When YbSn3 [Pm-3m] is calculated with BEEF-vdW (remark: doubtful), the density of states within about 0.2 eV of the Fermi energy is 0.267 states/eV per atom and the avg. Fermi velocity v_F is 7.232 10⁵ m/s. When a (1 0 1)-oriented surface of NbSiSb [P4/nmm] (t_film = 9.9 Å) is calculated with HISS, the density of states within about 0.2 eV of the Fermi energy is 0.443 states/eV per atom. We ran HSE06 hybrid DFT on a (1 0 0)-oriented surface of AuCuZn2 [Pmmn] (t_film = 4.4 Å) (remark: doubtful) and found that its density of states within about 0.2 eV of the Fermi energy is 0.269 states/eV per atom. We ran MS-B86bl on a (1 0 0)-oriented surface of Ta2NbSi2 [P4/mbm] (t_film = 10.0 Å) and found that its density of states within about 0.2 eV of the Fermi energy is 0.613 states/eV per atom. We ran r2SCAN+D3(BJ) on a sheet of NbW4S5Se5 [Cm] (2 layers) (remark: doubtful: the average over energy may be far from the value at the Fermi level itself, and can even change the other way) and found that its density of states within about 0.2 eV of the Fermi energy is 0.280 states/eV per atom. We ran r2SCAN meta-GGA on a (10-10)-oriented surface of Mg3PdGa2Al3 [P-62m] (t_film = 17.8 Å) and found that its density of states within about 0.2 eV of the Fermi energy is 0.350 states/eV per atom. We ran HSE06 hybrid DFT on a (1 0 1)-oriented surface of IrRh2Al3 [P4/mmm] (t_film = 11.3 Å) and found that its density of states within about 0.2 eV of the Fermi energy is 0.176 states/eV per atom. We ran GGA-PBEsol on a (1 1 0)-oriented surface of La2CoPtGe4 [Amm2] (t_film = 4.6 Å) and found that its density of states within about 0.2 eV of the Fermi energy is 0.770 states/eV per atom. When Y3Ni2Si2 [Immm] is calculated with HSE06 hybrid DFT, the density of states within about 0.2 eV of the Fermi energy is 0.460 states/eV per atom. When a (100) film of InBiS2 (about 12 Å thick (on the ordered crystal's own axes), with Te for the outermost S) is calculated with r2SCAN meta-GGA, the density of states within about 0.2 eV of the Fermi energy is 0.118 states/eV per atom. We ran GGA-PBEsol on a (10-10)-oriented surface of SrLa2 [P-3m1] (t_film = 16.4 Å) and found that its density of states within about 0.2 eV of the Fermi energy is 1.515 states/eV per atom. We ran GGA-PBEsol on the (10-11) surface of VMo6 [R-3m] (3.7 Å film) and found that its density of states within about 0.2 eV of the Fermi energy is 1.238 states/eV per atom. When a (1 1 0)-oriented surface of Rh8In [I4/mmm] (t_film = 11.5 Å) is calculated with r2SCAN meta-GGA, the density of states within about 0.2 eV of the Fermi energy is 1.536 states/eV per atom. When a (1 1 0)-oriented surface of CoB (cobalt monoboride) [I41/amd] (t_film = 6.2 Å) is calculated with HSE06 hybrid DFT, the density of states within about 0.2 eV of the Fermi energy is 0.280 states/eV per atom. We ran optPBE-vdW on the (110) surface of FeRhCoGa [F-43m] (8.2 Å film) and found that its density of states within about 0.2 eV of the Fermi energy is 0.632 states/eV per atom, its DOS spin polarization near E_F is -26.06 % and its maximum atom-resolved spin moment is 2.953 μB. We ran GGA-PBEsol on a (0 1 0)-oriented surface of Ni2Zr3Ge4 [C2/m] (t_film = 4.0 Å) and found that its density of states within about 0.2 eV of the Fermi energy is 0.356 states/eV per atom.